DFT results

At the LDA level, rutile TiO2 with 2 Al for Ti and 1 O vacancy in 8 formula units (lowest arrangement found, (100) film at 0% biaxial strain, space group Cm, the ideal rutile cell's axes) (remark: not checked against measurements; undoped rutile TiO2 comes out much too soft; includes local shifts around the defects) shows a mean polar off-centring of titanium along the a axis of 0.033 Å, a mean polar displacement Δ_Ti along b of 0.033 Å, a c component of the average Ti polar displacement of 0.041 Å and an ionic polarisation using formal charges of 11.5 μC/cm2. At the rev-vdW-DF2 level, the adsorbed NH2N species on the N-terminated (10-11) facet of ε-phase TaN shows a d(N_ads–Ta_surf), shortest of 2.07 Å, a N–N bond length in the adsorbate of 1.44 Å and a longest N–H bond in the adsorbed species of 1.03 Å. At the r²SCAN+rVV10 level, rock salt GaN with Be on 8.33% of the cation sites and O on 8.33% of the anion sites (stress-free, one quasi-random Ga44Be4N44O4 cell) (remark: this method missed its lab check) shows a relative energy (wurtzite phase = 0) of 833.0 meV per formula unit. At the B2GP-PLYP-D3(BJ)//ωB97X-D3(BJ) level, gaseous Al(NH2) (name: amidoaluminium) shows an ionization energy without geometry relaxation of 8.41 eV. According to r2SCAN, a complex of a lattice vacancy and Mo at a substitutional site in face-centered cubic Al (in the lowest form on its migration path) (remark: the same calculation in PBEsol missed its lab check) has a lowest principal value of the force dipole tensor (positive when it dilates the crystal) of -5.5 eV, a P_2, elastic dipole tensor eigenvalue with P_1 ≤ P_2 ≤ P_3 (positive for expansion) of -3.5 eV and a largest principal value of the elastic dipole tensor (positive for lattice expansion) of -3.5 eV. At the PBEsol level, the band of the Si-H stretch of SiH bonded to three C (12 modes per cell) on H-terminated 4H-SiC(0001) (one H per surface Si atom) (1.0 nm² cell) shows an intensity-weighted ⟨ν̃_harm⟩ of 2131 cm-1. At the r²SCAN + defect scattering theory level, Zr on Al's site in RuAl (space group Pm-3m) (remark: not checked against measurements) shows a dilute-limit defect resistivity per at.% of 4.12 μΩ cm per at.%. At the HSE06 ΔSCF on r²SCAN geometries level, a Zn atom (neighbours O at 1.92, 1.97, 1.98 and 2.17 Å; nearest metal In at 2.91 Å) in amorphous 5:1:3 indium-gallium-zinc oxide (defect-free, quenched sample 4) (remark: not checked against measurements; a learned potential made the glass) shows a Zn 2p core-level binding energy shift relative to the Zn average in the defect-free film of 0.58 eV. At the r2SCAN level, a free-standing (110) slab, 3.05 nm thick, of Nb (space group Im-3m) (13 atomic layers, 300 K, current along [1-1-1], by projection on atomic spheres) shows a relative contribution of atomic layer 7 from the top to the ballistic conductance of 8.1 %. According to RPBE//rev-vdW-DF2, the step in which surface-bound cyclopentadienyl reacts with one O adatom to leave the CCHCHCHCH ring and OH bound to Ir(111) (remark: not checked against measurements) has a surface reaction energy ΔE, each adsorbate in its own cell of 0.88 eV. At the HISS level, V_O with added H near the a-Al2O3/a-In3GaZn2O8 interface (0.6 Å into the amorphous In3GaZn2O8 from interface 2) (remark: one site in one model; not checked against measurements) shows a H binding energy at fixed charge state q = +1 (free-atom reference, positive = bound) of 3.47 eV. At the ωB97X-D3(BJ) level, the transition state for Si(OCH3)3(CH2CH2CH3) + Si(NH2)4 → Si(NH2)(OCH3)2(CH2CH2CH3) + Si(NH2)3(OCH3) in the gas phase (singlet path, step 2 of 2; second reactant: a molecular model of an amino group; surface modeled: silicon nitride) shows a magnitude of the imaginary wavenumber of 92 cm-1 and a sum of Hirshfeld charges on the atoms of the first reactant of -0.02 e. At the optB88-vdW//rev-vdW-DF2 level, surface-bound SiF2I2 on silicon-terminated tetragonal WSi2(112) (remark: the same calculation in rev-vdW-DF2 missed its lab check on binding energies) shows an adsorption free energy in the harmonic approximation at 200 °C and 10 Pa of 0.65 eV, an adsorption free energy in the harmonic approximation at 300 °C and 10 Pa of 0.91 eV and an adsorption free energy in the harmonic approximation at 400 °C and 10 Pa of 1.17 eV. At the HSE06-D3(BJ)//r²SCAN+rVV10 level, the reaction AsH3(g) → AsH2* + H* (dissociative adsorption; AsH2 goes to the Si atom and H to the Sb atom) at the two atoms of one dimer (bare Si and bare Sb) on clean Si(001)-(2×1) (2.36 nm² cell) (remark: r2SCAN+rVV10 missed its lab check on barriers; a barrierless path may exist; a lower path may exist; its electronic state is in doubt; the adsorbed state is at another site) shows an activation energy with respect to the adsorbed reactant of 1.36 eV. At the LAK + Boltzmann transport with a constant mean free path level, W2NiP3 (space group C2/m) (r2SCAN structure, axes b < c < a) (remark: the same calculation in r2SCAN missed its lab check) shows a direction-averaged ordinary low-field Hall coefficient R_H at 295 K (negative for electrons) of 1.82 ×10⁻¹⁰ m³/C. According to BEEF-vdW on rescaled rev-vdW-DF2 geometries, Ti(0001) with one Ti atom 2.2 Å below the surface replaced by Al (remark: the same calculation in rev-vdW-DF2 missed its lab check on pure metals; magnetic, but relaxed without spin) has an E_f(Al_Ti) with respect to solid Al and Ti of -0.84 eV and an impurity segregation energy, E(this site) − E(same site type 4.5 Å deep) of 0.15 eV.